Computed values

ZrRhSn (space group P-62m, No. 189), at the r2SCAN equilibrium geometry; DFT-r2SCAN; average Fermi velocity 5.05 ×10⁵ m/s
missing O atom near the interface of amorphous HfO2 with amorphous InGaZn4O7, 2.7 Å into the a-InGaZn4O7 from interface 1; TASK (remark: one site in one model; one charge is only metastable; the glass itself may hold the carrier; includes a wider rearrangement of the stack; a lower structure may be missing; the same calculation in HSE06 missed its lab check); thermodynamic transition level ε(+2/+1) relative to the valence band maximum of amorphous InGaZn4O7 2.99 eV
clean α-Al2O3(0001), surface O atom (bonded to 2 Al, and to B of the adsorbate; 0.4 Å above the adsorbate-free surface's top heavy atom) beside intact adsorbed BCl3, adsorption density 0.73 nm⁻²; r²SCAN on r²SCAN+rVV10 geometries (remark: at best metastable, as a reacted form is lower; a bond of the surface opens); ground-state Bader charge of O -1.65 e; net Bader charge of the core-ionized oxygen atom, core-hole charge included -0.96 e
Al(C2H5)3* + TiBr4* -> Al(C2H5)3Br* + TiBr3* on γ-TiAl(110) with Al termination; rev-vdW-DF2 (remark: this method missed its lab check; the saddle is only one stage's, and another may be higher; DFT didn't follow the whole path); transition-state energy relative to the separately adsorbed reactants 0.64 eV
reaction [TaCl2(OH)3(H2O)](aq) ⇌ [TaCl2(OH)4]⁻(aq) + H⁺(aq); r²SCAN-D4/SMD//B3LYP-D4 with 12 explicit outer waters (remark: the same calculation in ωB97M-V/SMD missed its lab check; the method's mean absolute error on like measurements is 2.6 log units); acid dissociation exponent at 25 °C 0.5
reaction Ir(cod)(Cp)* + O* → Ir(cod)* + cyclo[CH(O)CHCHCHCH]* on Ir(111), cod: 1,5-cyclooctadiene; optB88-vdW//rev-vdW-DF2 (remark: the same calculation in rev-vdW-DF2 missed its lab check; the path may rise further; only an estimate, as no saddle converged); transition-state energy relative to the separately adsorbed reactants 1.41 eV
β-Ga2O3 (space group C2/m), interstitial O next to interstitial O, charge +1, spin 1/2, about C1 symmetry, nucleus: Ga with 4 O at 1.79 to 2.03 Å, 2.41 Å from the atom with the most spin; DD-PBE0 on HSE06 geometries (remark: this charge is never the stable one); ⁶⁹Ga quadrupole coupling constant 72.9 MHz; spin-up minus spin-down electron count in the atom's Voronoi cell -0.002 electrons
the gas-phase protolysis Pt(MeCp)(CH3)3 + CH3CH(CH3)OH → Pt(CH3CH(CH3)O)(MeCp)(CH3)2 + CH4; ωB97M-V//ωB97X-D3(BJ) (remark: this method missed its lab check on transition metals' reaction enthalpies); heat of reaction ΔH at 298 K 22.6 kJ/mol; reaction Gibbs free energy (T = 100 °C, p = 1 bar) 46.3 kJ/mol; reaction Gibbs free energy (T = 200 °C, p = 1 bar) 52.6 kJ/mol; reaction Gibbs free energy (T = 300 °C, p = 1 bar) 58.9 kJ/mol; reaction Gibbs free energy (T = 400 °C, p = 1 bar) 65.3 kJ/mol
C_i near the SiO2/4H-SiC interface, polar (0001) and (000-1) faces, 2.4 Å into the 4H-SiC from interface 2, the C face, (000-1), of 4H-SiC against SiO2, bonded to 2 C at charge +2, bonded to 2 C + 2 Si at charge -2; HISS (remark: one site in one model; one charge is only metastable; the same calculation in HSE06 missed its lab check); thermodynamic charge-state transition energy (-1/-2) measured from the valence band top of 4H-SiC 3.69 eV
organosilicate glass (SiCOH) with one methyl group to three Si (modelled as Si30C10O55H30), one Kr atom, at one cell's bottleneck, centred 1.23 Å from the nearest atom of the undisturbed glass, closest contact Kr to H 2.73 Å, at the transition state; r²SCAN+rVV10 (remark: the glass is a bond-switching model); ω_harm of the guest (highest mode, fixed host) 120 cm⁻¹; 2nd highest harmonic eigenfrequency of the guest with the glass immobilised 60 cm⁻¹
zinc-blende SiGe, germanium vacancy (VGe), atomically ordered alloy, net magnetization 0 μB/cell (q = 0), 1 μB/cell (q = -1); DD-r²SCAN (remark: the same atoms are lower as another defect; the spin is unsure; from an extrapolated curve; such barriers missed their lab check, and real ones can be far lower); electron capture barrier Eb (classical, CCD, initial charge state q = 0) 0.30 eV
O vacancy close to the Ge(001)/GeO2 interface, 0.6 Å into the amorphous GeO2 from interface 1, total charge +1, reaction: among the atoms of Ge-H-Ge, a step that breaks Ge-H and forms Ge-Ge and O-H; r²SCAN + harmonic transition-state theory (remark: one path at one site in one model; a more direct path may be much lower; may include a change elsewhere in the stack; more than one step, with one saddle converged; the products have a lower arrangement; only H's modes are counted; no tunnelling; not checked against measurements); reverse-rate isotope ratio, H over D, at T = 125 °C 4.2; reverse-rate isotope ratio, H over D, at T = 400 °C 2.4
F occupying the oxygen site in a-InGaZnO4 cooled from the melt at 270 K/ps, O site, original bond lengths Ga–O 1.83 Å, Zn–O 2.02 Å, In–O 2.14 and 2.21 Å, EF at the CBM, referenced to ½F2 and ½O2; DFT-HSE06 (remark: a learned potential made the glass; not checked against measurements; one site in one model; includes a lasting rearrangement of the glass); formation energy at charge -1 1.10 eV
LuPdGa2 (space group Cmcm, No. 63), r²SCAN geometry, a < c < b setting; DFT-r2SCAN; average Fermi velocity 6.94 ×10⁵ m/s
m-hafnium(IV) oxide, tin–vacancy defect pair (SnHf–VO), charge +1, spin 1/2, on the O site with 3 Hf at a mean 2.08 Å, about C1 symmetry, nucleus: O with 2 Hf at 2.04 to 2.12 Å and 1 Sn at 2.07 Å, 2.07 Å from the atom with the most spin; r²SCAN on HSE06 geometries (remark: this charge is never the stable one); ¹⁷O quadrupolar coupling constant CQ -3.48 MHz; spin-up minus spin-down electron count in the atom's Voronoi cell 0.092 electrons
reaction Ru(CH2CHCHCH)(PhEt)* → Ru(PhEt)* + CH2CHCHCH* on Ru(10-15), PhEt: ethylbenzene; rev-vdW-DF2 (remark: this method missed its lab check); intrinsic activation energy of the surface step, from the adsorbed reactant 0.42 eV
Ta(NH)I2* → Ta(HI)NI* on the N-terminated ε-TaN(10-11) surface; harmonic transition-state theory on r²SCAN+rVV10//rev-vdW-DF2 (remark: the same calculation in rev-vdW-DF2 missed its lab check on barriers); lg(k_fwd/s⁻¹) at 200 °C -15.3; lg(k_fwd/s⁻¹) at 300 °C -10.2; lg(k_fwd/s⁻¹) at 400 °C -6.7; lg(k_rev/s⁻¹) at 300 °C 7.0
(0001) face of α-quartz (SiO2) carrying 9.7 geminal silanol groups per square nanometre, ordered monolayer of the silanetriol C12H12O3Si (O-H* + R-Si(OH)3 → O-Si(OH)2R* + H2O, R = biphenyl-4-yl); optB88-vdW on rev-vdW-DF2 geometries (remark: this kind of calculation missed its lab check; the silanes aren't cross-linked; at one density or more, includes a rearrangement of the surface); packing density with the lower energy per molecule (3.25 vs. 4.87) 3.25 molecules/nm²
clean (100) surface of TiN, (2,4-dimethylpentadienyl)(ethylcyclopentadienyl)ruthenium adsorbed on a full inhibitor layer of pyridine (bound by pyridine → C5H4N* + ½ H2; 4.5 per nm²), 10 Pa gas pressure, 1.78 nm² cell; transition-state theory on optB88-vdW//r²SCAN+rVV10 (remark: not checked against measurements; with estimated vibrations); log10(θ) at adsorption-desorption equilibrium for the intact molecule, 250 °C, reactions ignored -8.2
reaction of the OH⁻ anion with Si(OH)3–N(CH3)2 (model compound for SiCN) that cleaves the Si–N linkage in water, 3 extra explicit H2O, [etchant] = 1 M, associative pathway; r²SCAN-D4/SMD//B3LYP-D4 (remark: this method missed its lab check; ωB97M-V's Si-N barriers are far below those from measured etch rates); activation free energy at 25 °C (largest rise from the reactants or any earlier minimum) 46.5 kJ/mol; log10(k_Eyring/s⁻¹) per bond at 25 °C with 1 mol/L etchant 4.6
a parallel bilayer of MoSe2 in AbA BcB stacking, under a vertical pressure of 2 GPa, sites lettered from the bottom, anions in capitals; HSE06 on r²SCAN+rVV10 geometries (remark: not checked against measurements); absolute Γ-point VBM position (referenced to the vacuum above) -5.441 eV; layer 1 contribution to the VBM (layers counted from the bottom) 47 %; layer 2 contribution to the VBM (layers counted from the bottom) 53 %; E_CBM(K) − E_vac (top side) -3.904 eV; layer 1 contribution to the CBM (layers counted from the bottom) 100 %; layer 2 contribution to the CBM (layers counted from the bottom) 0.00 %
gas-phase reaction ZrHCl3 → ZrCl3 + H; PBE0-D3(BJ) (remark: not checked against measurements); bond dissociation enthalpy, ΔH_298 277.1 kJ/mol; reaction entropy ΔSr (298 K, 1 bar) 111 J/(mol K)
amorphous In-Zn oxide (In:Zn = 1:5), In atom (bonded to 5 O; to 6 O without the defect; 2.63 Å from the defect) at an O vacancy (charge 0; the missing O was bonded to 3 In and 2 Zn; nearest metals In at 1.5 Å, Zn at 2.2 Å, Zn at 2.3 Å, In at 2.6 Å and In at 2.6 Å); HSE06 on r²SCAN geometries (remark: such values missed their lab check, which had only other elements; a learned potential made the glass; the sign means little, as η is near 1); ¹¹⁵In nuclear quadrupole coupling constant (C_Q) -141 MHz
the reaction CH2CHCH2* → CH2CH* + CH2* on Co/Si-terminated CoSi(100); r²SCAN+rVV10//rev-vdW-DF2 (remark: the same calculation in rev-vdW-DF2 missed its lab check; the barrier may be too low, as DFT didn't follow the whole path; the slab's lower magnetic state isn't used); intrinsic activation energy of the surface step, from the adsorbed reactant 1.17 eV
the Σ13 (320)[001] symmetric tilt grain boundary in CsCl-type RuAl; DFT-r2SCAN (remark: may depend on the cell's size); maximum interstitial hole radius (hole center to nearest nucleus) 2.12 angstrom
clean Mo(110) surface, C atom (in C8H10O2Ru; bonded to O and Ru, and to 3 Mo of the surface; one of 2 alike) of reacted tricarbonyl(2,3-dimethylbutadiene)ruthenium (split into C8H10O2Ru (on Mo) and CO (on Mo)), adsorption density 0.89 nm⁻²; PBEsol ΔSCF on r²SCAN+rVV10 geometries (remark: not checked against measurements; other products may be lower); shift in carbon 1s binding energy, after adding the work function of the surface without adsorbates, from that of carbon bonded to oxygen and ruthenium in Ru(dmbd)(CO)3 vapor -3.49 eV
the gas-phase dissociative electron attachment e⁻ + SiMe2Cl → SiMe2 + Cl⁻; CCSD(T)//ωB97X-D3(BJ) (remark: not checked against measurements); Eth (thermochemical, 0 K) 0.20 eV
first intermediate in the aqueous cleavage of the Si-Si bond of Si(OSiH3)2(SiH3)-SiH3 (a cluster model of silicon under its native oxide) by OH⁻, 3 further explicit waters, etchant at 1 mol/L, associative path; at this point: adduct; ωB97M-V/SMD//B3LYP-D4; Si–Si(leaving group) Wiberg bond index 0.90; central Si atomic charge (IAO) 1.10 e; q_IAO(leaving Si) 0.29 e
the reaction B2* → 2 B* on Si-terminated IrSi(011) (axes b < a < c); rev-vdW-DF2 (remark: not checked against measurements); ΔE_rxn (species adsorbed separately) 0.93 eV
β-Si3N4 (space group P63/m), C on N's site next to P on Si's site, charge +1, spin 1/2, on the N site with 3 Si at a mean 1.73 Å, about Cs symmetry, nucleus: Si with 3 N at 1.72 to 1.73 Å and 1 C at 1.84 Å, 1.84 Å from the atom with the most spin, mean of 2 alike; r²SCAN on HSE06 geometries (remark: the isotropic part lacks core polarization); A_iso(²⁹Si) 33.5 MHz; anisotropic ²⁹Si hyperfine constant b (A∥ = a + 2b) 1.00 MHz
diamond cubic elemental silicon (space group Fd-3m, No. 227), carbon–chlorine defect pair (C_Si–Cl_i), charge -1, Cs but nearly C3v symmetry, local vibrational mode: the highest of 3; RPBE at r²SCAN's lattice; harmonic vibrational frequency (64-site supercell, single k-point) 698 cm⁻¹
Hf0.5Zr0.5O2 with the monoclinic P21/c structure and 9.38% cationic substitution by Ti, 0 GPa, Zr15Hf14Ti3O64 quasirandom supercell, single configuration; DFT (LDA) (remark: not checked against measurements); energy relative to the polar o-phase (Pca2_1) -49.3 meV per formula unit